DFT results

According to r2SCAN+rVV10, the reaction SiH2Cl2(g) → SiH2Cl* + Cl* (dissociative adsorption; the two halves go to the two atoms of one dimer) at whichever two nearby dimer atoms give the lowest path (bare Si and bare Si) on clean Si(001)-2×1, strained by −3.0% in its plane (2.22 nm² cell) (remark: this method missed its lab check on barriers) has an E_a (relative to the adsorbed state) of 0.11 eV, a TS energy vs. separated reactants of -0.35 eV, an energy barrier of the reverse step of 1.93 eV and a max(E_j − E_i) over all states i and later states j of the reaction path of 0.11 eV.

At the transition-state theory on ωB97M-V//r2SCAN+rVV10 level, the reaction HfCl4 → HfCl3* + Cl* on HfO2(-111) (monoclinic, hydroxylated, terminal OH 2.3/nm², bridging OH 2.3/nm²) (cell footprint 1.31 nm², gas pressure set to 10 Pa) (remark: r2SCAN+rVV10 missed its lab check on sticking probabilities; a higher saddle may lie on the way; other bonds change too) shows a decadic logarithm of the rate coefficient in s⁻¹ for reaction out of the adsorbed state at 250 °C of 9.1.